DFT results

DFT-PBEsol predicts that Nb substituting for Sn in ZrSnS3Se (Imm2) (1 in 4) has a substitution energy of -2.20 eV. DFT-r2SCAN gives a substitutional Ge impurity at the N site (4-fold site) in LaTaN₂O (P2₁/m, #11) (site fraction 1/12) a substitution energy of 4.38 eV. vdW-DF3-opt2 gives Ca substituting for Sr in Sr2AgAuO4 (C2/m) (1 in 6) (remark: doubtful: it includes the strain energy of another functional's geometry) a substitution energy of -0.15 eV. DFT (LDA) predicts that a substitutional As impurity at the W site in wolframite-type MgWO₄ (P2/c, #13) (site fraction 1/8) (remark: doubtful: it includes the strain energy of another functional's geometry) has a substitution energy of 6.95 eV. MACE-MPA-0 (machine-learned potential) predicts that a substitutional Li impurity at the Mg site in Ca₂MgS₃ (P-3m1, #164) (site fraction 1/4) has a substitution energy of 1.06 eV. DFT-r2SCAN predicts that Se substituting for S (3-fold site) in a sheet of Sc2S3 (1 in 21) has a substitution energy of 0.39 eV. PET-OMat-S (machine-learned potential) gives Ir substituting for Ta in rock-salt TaC (Fm-3m) (1 in 16) a substitution energy of 4.14 eV. DFT-HSE06 predicts that a substitutional As impurity at the Ti site in cubic Ti₂C (site fraction 1/32) has a substitution energy of 3.46 eV. GAM gives a substitutional Mn impurity at the Zr site in c-Zr₃N₄ (I-43d, #220) (site fraction 1/12) a substitution energy of 3.90 eV. DFT (LDA) predicts that Cu substituting for Ge (4-fold site) in Ge3N4 (I41/amd) (1 in 12) (remark: doubtful: it includes the strain energy of another functional's geometry) has a substitution energy of 4.25 eV. DFT-HSE06 predicts that a substitutional S impurity at the O site (3-fold site) in Zn₂WO₄ (C2/c, #15) (site fraction 1/16) (remark: doubtful: it includes the strain energy of another functional's geometry) has a substitution energy of 3.27 eV. PET-OMat-S (machine-learned potential) predicts that Sn substituting for As in In2Ga4As3Sb3 (P31m) (1 in 9) has a substitution energy of 0.97 eV.